a-In-Ga-O (cation ratio In:Ga = 1:2), 11 non-hydroxyl O atoms (those within 4 Å of the defect) at interstitial H (charge +1; as a hydroxyl; nearest metals In at 2.5 Å, In at 2.5 Å, In at 2.7 Å, Ga at 2.7 Å and Ga at 2.7 Å) | r2SCAN meta-GGA (remark: not checked against measurements; a learned potential made the glass; without the cell's charged background, about 0.2 eV higher per unit of positive charge) | average initial-state O 1s core-level binding energy shift relative to the same atoms in the defect-free structure: 0.12 eV
amorphous In-Zn oxide (In:Zn = 1:5), O atom (bonded to 4 Zn; 3.04 Å from the defect) at interstitial H (charge -1; as H on metal; nearest metals Zn at 1.7 Å, In at 1.9 Å, Zn at 2.7 Å, Zn at 2.8 Å and Zn at 3.0 Å) | r2SCAN meta-GGA (remark: such values missed their lab check; a learned potential made the glass; usually not the lowest form at this charge; includes a lasting rearrangement of the glass) | C_Q (e²qQ/h) of ¹⁷O: 2.36 MHz | asymmetry parameter of the nuclear quadrupole interaction: 0.80